Simulation summary

reaction HCl + Zr(OH)3(NHZr(OH)3) → Zr(OH)3(NH2) + ZrCl(OH)3 in aqueous solution, non-ionized species at 1 mol·L⁻¹ in pure water, solvent not modeled explicitly by DLPNO-CCSD(T)/CBS//B3LYP-D4 plus ωB97M-V/SMD solvation (remark: checked against only a few measurements) -> Gibbs free energy change for the reaction at 25 °C -119.9 kJ/mol
the aqueous reaction HF + GeH(GeH3)2(SiH3) → GeHF(GeH3)2 + SiH4, undissociated molecules at 1 mol/L in pure water, no explicit solvent by ωB97M-V/SMD//B3LYP-D4 (remark: checked against only a few measurements; the continuum hydrates HF too weakly) -> Gibbs free energy change for the reaction at 25 °C -32.9 kJ/mol, electronic energy change of the reaction -21.4 kJ/mol
aqueous reaction HOOCCOOH + Sn(OH)3(OGa(OH)2(H2O)) → Ga(OH)2(OC(O)(C(O)(OH)))(H2O) + Sn(OH)4, non-ionized species at 1 mol·L⁻¹ in pure water, solvent not modeled explicitly by DLPNO-CCSD(T)/CBS//B3LYP-D4 plus ωB97M-V/SMD solvation (remark: checked against only a few measurements) -> Gibbs free energy change for the reaction at 25 °C -21.9 kJ/mol
the aqueous reaction H3PO4 + Zn(OH)(OGa(OH)2(H2O))(H2O)2 → P(O)(OH)2(OGa(OH)2(H2O)) + Zn(OH)2(H2O)2, undissociated molecules at 1 mol/L in pure water, no explicit solvent by r2SCAN-D4/SMD//B3LYP-D4 (remark: checked against only a few measurements) -> Gibbs free energy change for the reaction at 25 °C 33.7 kJ/mol
aqueous reaction H2O + H12N4O2Si4 (SMILES O[Si]1(O)N[SiH2]N[SiH2]N[SiH2]N1) → Si(OH)3(NHSiH2NHSiH2NHSiH2NH2), non-ionized species at 1 mol·L⁻¹ in pure water, solvent not modeled explicitly by r2SCAN-D4/SMD//B3LYP-D4 (remark: checked against only a few measurements) -> Gibbs free energy change for the reaction at 25 °C -24.1 kJ/mol
aq. reaction producing CH3COOH + SiH2(OH)(OSiH2SiH3) from CH3C(O)OOH + SiH2(OH)(SiH2SiH3), non-ionized species at 1 mol·L⁻¹ in pure water, solvent not modeled explicitly by r2SCAN-D4/SMD//B3LYP-D4 (remark: checked against only a few measurements) -> Gibbs free energy change for the reaction at 25 °C -504.4 kJ/mol
aq. reaction producing CH3COOH + Si(OH)(SiH3)3 from CH3C(O)OOH + SiH(SiH3)3, non-ionized species at 1 mol·L⁻¹ in pure water, solvent not modeled explicitly by PBE0-D3(BJ)/SMD//B3LYP-D4 (remark: checked against only a few measurements) -> Gibbs free energy change for the reaction at 25 °C -386.7 kJ/mol
formation of [Si(OH)3(OSiH2BH3)]⁻ and H2O from [Si(OH)3(SiH2BH3)]⁻ and H2O2 in aqueous solution, non-ionized species at 1 mol·L⁻¹ in pure water, solvent not modeled explicitly by ωB97M-V/C-PCM//B3LYP-D4 (remark: checked against only a few measurements) -> Gibbs free energy change for the reaction at 25 °C -550.5 kJ/mol
aq. reaction producing SiHF3 + SiH2(OH)2 from H2O + SiF3(SiH2OH), non-ionized species at 1 mol·L⁻¹ in pure water, solvent not modeled explicitly by ωB97M-V/SMD//B3LYP-D4 (remark: checked against only a few measurements) -> Gibbs free energy change for the reaction at 25 °C -129.0 kJ/mol, electronic energy change of the reaction -113.6 kJ/mol
aq. reaction producing SiCl(OH)2(GeH3) + GeH3Cl from Cl2 + Si(OH)2(GeH3)2, non-ionized species at 1 mol·L⁻¹ in pure water, solvent not modeled explicitly by PBE0-D3(BJ)/SMD//B3LYP-D4 (remark: checked against only a few measurements) -> Gibbs free energy change for the reaction at 25 °C -352.4 kJ/mol
aq. reaction producing Si(OH)2(GeH3)(ONH2) + GeH4 from NH2OH + Si(OH)2(GeH3)2, non-ionized species at 1 mol·L⁻¹ in pure water, solvent not modeled explicitly by DLPNO-CCSD(T)/CBS//B3LYP-D4 plus ωB97M-V/SMD solvation (remark: checked against only a few measurements) -> Gibbs free energy change for the reaction at 25 °C -93.5 kJ/mol
solution-phase reaction H2SO4 + Si(OH)(NHSiH3)3 → SiH3(NH2) + Si(OH)(NHSiH3)2(OS(O)2(OH)) with water as the solvent, non-ionized species at 1 mol·L⁻¹ in pure water, solvent not modeled explicitly by DLPNO-CCSD(T)/CBS//B3LYP-D4 plus ωB97M-V/SMD solvation (remark: checked against only a few measurements) -> Gibbs free energy change for the reaction at 25 °C -55.3 kJ/mol